DFT results

Crystal  System  Theory  Remark  Result
HCN(ads) → CH(ads) + N(ads) on the Ru(101̄5) surface  -  RPBE//rev-vdW-DF2  -  transition-state energy relative to the adsorbed reactant 0.85 eV; saddle-point energy with respect to the gaseous reactant -0.91 eV
As-site-doped InAs (F-43m) with 2.8×10²⁰ Ge atoms per cm³ (1.56% of that sublattice)  periodic array of neutral dopants, at the undoped r2SCAN+rVV10 lattice, site symmetry -43m  DFT (r2SCAN)  not checked against measurements  average bond length around Ge 2.584 Å; shift of Ge away from its nominal lattice site 0.00 Å; avg. NN bond length of the replaced host atom (undoped) 2.634 Å
rhombohedral AlF₃  Moᵢ  DFT (r2SCAN)  -  shortest Mo–F bond length, q = +4 1.97 Å; shortest Mo–F bond length, q = +3 2.06 Å; shortest Mo–F bond length, q = +2 2.07 Å; shortest Mo–F bond length, q = +1 2.13 Å; shortest Mo–F bond length, q = 0 2.06 Å; shortest Mo–F bond length, q = -1 2.11 Å
near-interface Si dangling bond backed by three O, SiO₂ on Si(110)  4.3 Å into the amorphous SiO2 from interface 2  hybrid DFT (HSE06)  one site in one model; one charge is only metastable; this method missed its lab check  ε(0/-1) − E_VBM, Si 2.01 eV; EC − Et (0/-1, Si) -0.88 eV; E(0/-1) − EV, with EV of amorphous SiO₂ 5.60 eV; trap level (0/-1) below EC of a-SiO₂ 1.87 eV
interstitial H in amorphous In-Zn oxide (In:Zn = 1:1)  Fermi level at the conduction band minimum, against ½H2  HISS  a learned potential made the glass; not checked against measurements; some of its traps are shallow in r2SCAN, and may ionise in a larger cell  σ of the defect formation energy E^f over all sampled sites for q = -1 0.56 eV; RMS deviation of the formation energy from its site average (q = -1, q = -1 limited to hydride configurations) 0.40 eV
reaction SbI⁻(g) → Sb(g) + I⁻(g)  -  ωB97M-V//ωB97X-D3(BJ)  not checked against measurements  dissociation energy at 0 K 0.79 eV
a-In-Ga-O (cation ratio In:Ga = 1:2)  Ga atom (bonded to 5 O at 1.91 to 2.11 Å), defect-free, quenched sample 1  DFT (r2SCAN)  such values missed their lab check; a learned potential made the glass  ⁷¹Ga quadrupolar coupling constant C_Q 13.4 MHz; quadrupole asymmetry parameter η 0.57
bromellite (BeO)  Li_Be, in its lowest form at each charge  HSEsol  not checked against measurements  lowest eigenvalue of the elastic dipole tensor in charge state 0 (positive for lattice expansion) 3.4 eV; second-largest principal component of the elastic dipole tensor for charge state 0 (positive if the defect expands the lattice) 9.9 eV; P1 in the 0 charge state (elastic dipole principal values ordered P1 ≥ P2 ≥ P3, positive for dilatation of the crystal) 9.9 eV
Al on Ga's site with added F near the interface of amorphous SiO2 on amorphous InGaZnO4 (model 2)  6.4 Å into the amorphous InGaZnO4 from interface 1  HISS  one site in one model; a metastable level in HSE06; includes a wider rearrangement of the stack; its depth differs with its charge; the same calculation in HSE06 missed its lab check  E(+2/+1) − EV, with EV of amorphous InGaZnO₄ 1.85 eV
gaseous Rh(acac)(C4H6)  name: (acetylacetonato)(butadiene)rhodium  binary-encounter-Bethe (BEB) theory on Hartree-Fock orbitals with an ωB97M-V threshold  not checked against measurements; Hartree-Fock's electronic state may differ from DFT's  total electron-impact ionization cross section at 50 eV 26.7 Å²; total electron-impact ionization cross section at 70 eV 28.8 Å²; total electron-impact ionization cross section at 100 eV 28.5 Å²; total electron-impact ionization cross section at 200 eV 23.3 Å²; total electron-impact ionization cross section at 500 eV 14.0 Å²; total electron-impact ionization cross section at 1000 eV 8.55 Å²
As-doped 3C-SiC (F-43m) with 3.12% of the Si sites substituted (1.5×10²¹ cm⁻³)  periodic array of neutral dopants, at the undoped r2SCAN lattice  DFT (r2SCAN)  the same calculation in HSE06 missed its lab check  relative shift in the optical (conductivity) effective mass caused by the spin–orbit interaction (undoped host, rigid-band model, matched electron concentration) 0.0 %
Br in place of one Al atom 1.1 Å below the Al-terminated Al3Ti(110) surface  Br relaxes off the site  rev-vdW-DF2  -  vertical position of Br above the clean surface's outermost atoms 0.32 Å; displacement Δr of Br from its nominal lattice site 1.43 Å; nearest-neighbor Br–Al distance 2.82 Å; nearest-neighbor Br–Ti distance 2.97 Å; net charge on bromine (Bader partitioning) -0.86 e; maximum host-atom displacement 0.29 Å
Ru(0001)/double-layer graphene coincidence interface containing O  one solute atom per 0.82 nm², matched at 13:16 surface cells, rotated by 13.9°, graphene strained by -1% and -1%  RPBE+D4  the same calculation in r2SCAN missed its lab check; an idealized interface, with no sites tried inside the graphene  free-surface minus interface segregation energy per solute atom (Rice-Wang, negative = embrittling), with the solute on the Ru fracture surface -1.17 eV
clean C54-TiSi₂(001) surface  reaction [C6H6N]* + Ru(tmm)(CO)3 → [C6H6N]Ru(tmm)(CO)2* + CO (Ru(tmm)(CO)3 = tricarbonyl(trimethylenemethane)ruthenium) at a full inhibitor layer of aniline (bound by aniline → C6H6N* + H*; 4.5 per nm²), less one molecule per cell,, 1.57 nm² cell  r2SCAN+rVV10  not checked against measurements; from a constrained structure, not a true saddle; the slab has a lower form  transition-state level, with the zero of energy at the separated reactants 2.47 eV; transition-state energy relative to the adsorbed state 3.11 eV
amorphous In-Ga oxide (In:Ga = 1:1)  O atom (bonded to 2 Ga; 2.83 Å from the defect) at interstitial H (charge -1; as a hydroxyl; nearest metals Ga at 2.3 Å, In at 2.5 Å, In at 2.8 Å, In at 3.1 Å and In at 3.4 Å)  HSE06 on r2SCAN geometries  such values missed their lab check; a learned potential made the glass; metals trap two of the electrons, and in HSE06 such forms are almost never as stable as charge +1; includes a lasting rearrangement of the glass; the sign means little, as η is near 1  C_Q (e²qQ/h) of ¹⁷O -5.42 MHz
As-site-doped GaAs (F-43m) with 6.9×10²⁰ S atoms per cm³ (3.12% of that sublattice)  periodic array of neutral dopants, at the undoped r2SCAN lattice, no spin-orbit coupling  DFT (r2SCAN)  the same calculation in HSE06 missed its lab check; the sampled k-points may miss some valleys  increase in the optical gap ΔEg,opt (undoped host, equal electron density in jellium) 0.791 eV; m*e,opt of the undoped host at matched carrier density with jellium compensation 0.198 m_e; unscreened free-carrier plasma energy of the undoped crystal with as many electrons and a uniform neutralising background 2.19 eV
2H-WS2 (P63/mmc) with As on 6.25% of the S sites (2.3×10²¹ cm⁻³)  bulk layered crystal, periodic array of neutral dopants, at the undoped r2SCAN+rVV10 lattice, no spin-orbit coupling  LAK on r2SCAN+rVV10 geometries  the same calculation in HSE06 missed its lab check  optical effective mass along c of the undoped host in the rigid-band approximation at the same hole concentration 1.09 m_e; m_opt,⊥c of the pristine host under rigid-band hole doping to the same carrier concentration 0.764 m_e
amorphous indium gallium zinc oxide with an atomic ratio of In:Ga:Zn = 10:1:1  O atom (bonded to 3 In; 3.18 Å from the defect) at interstitial H (charge -1; as a hydroxyl; nearest metals Zn at 2.5 Å, In at 2.6 Å, In at 2.6 Å, In at 3.0 Å and In at 3.3 Å)  DFT (r2SCAN)  not checked against measurements; a learned potential made the glass; it may ionize in a larger cell; metals trap two of the electrons, and in HSE06 such forms are almost never as stable as charge +1; without the cell's charged background, about 0.2 eV higher per unit of positive charge; with the core hole its sign may differ  initial-state chemical shift of the O 1s binding energy from its mean in the defect-free film -0.09 eV; initial-state O 1s core-level binding energy shift relative to the same atom in the defect-free structure -0.10 eV
CHOH/Rh(111) adsorption system  -  r2SCAN+rVV10//rev-vdW-DF2  the same calculation in rev-vdW-DF2 missed its lab check; the slab's lower magnetic state isn't used  formation energy (gas-phase references: CH₄, H₂O, H₂) 1.27 eV
hydrogen interstitial defect in amorphous In-Ga-Zn oxide of metal composition In:Ga:Zn = 3:1:2  168-atom sample no. 6  DFT (r2SCAN)  a learned potential made the glass; not checked against measurements; the RPA puts such levels lower in energy  position of the (+1/-1) defect level below the bottom of the conduction band (energetically most favourable site for each charge, hydride centres only at -1) -1.24 eV; +1/-1 transition level depth below the conduction band edge, from the global-minimum site of each charge state -1.20 eV
monoclinic HfO₂  Pb_Hf, charge 0  DFT (r2SCAN)  such values missed their lab check  initial-state ΔEB(O 1s), defective minus perfect crystal, for a single atom 2.1 Å from the defect centre (lower signed value of 2 site types there) 0.17 eV; O 1s BE shift vs. defect-free bulk in the initial-state approximation (single atom 2.1 Å from the defect centre, higher-valued of 2 environments at this distance) 0.26 eV; oxygen 1s initial-state chemical shift in binding energy, referenced to the perfect lattice and averaged over the 2 atoms in the lower-valued of 2 distinct sets lying 2.2 Å from the centre of the defect 0.07 eV; O 1s BE shift vs. defect-free bulk in the initial-state approximation (single atom 2.2 Å from the defect centre, higher-valued of 2 environments at this distance) 0.32 eV; initial-state ΔBE(O 1s) vs. defect-free crystal (single atom at r = 2.3 Å from defect center) 0.13 eV; initial-state ΔBE(O 1s) vs. defect-free crystal (single atom at r = 2.4 Å from defect center) -0.06 eV
gas-phase dissociation CH2ClCH2Cl⁻ (in loosely held pieces) → CH2ClCH2⁻ (as loosely held pieces) + Cl  parent molecule: 1,2-dichloroethane  ωB97M-V//ωB97X-D3(BJ)  not checked against measurements  dissociation energy at 0 K 1.14 eV
gaseous HfH(OMe)3  -  PBE0-D3(BJ)  -  dipole moment 2.69 D; E_HOMO -7.58 eV; calculated HOMO-LUMO energy gap 7.27 eV; zero-point vibrational energy 342.3 kJ/mol; molar entropy under standard conditions of pressure, 298 K 470 J/(mol K); calculated harmonic wavenumber of the strongest IR absorption band 1221 cm-1
monoclinic Ga₂O₃  Nᵢ, in the lowest form on its migration path  DFT (PBEsol)  a rival form or path lies close; not checked against measurements  lowest principal value of the force dipole tensor at defect charge q = +3, Fermi level at the top of the valence band (positive when it dilates the crystal) 4.9 eV; second-largest principal value of the elastic dipole tensor Pij at q = +3 with the Fermi level at the valence band edge (positive sign for expansion) 8.5 eV; maximum eigenvalue of the elastic dipole tensor Pij for q = +3 and EF = E_VBM (positive = expansive) 20.0 eV